MgSiN₂ (010) on CaGe₂O₅ (101̄)
functional: r²SCAN+rVV10 with HSE06 band edges
valence band offset (film relative to the substrate): 1.36 eV
conduction band offset (film relative to the substrate): 2.28 eV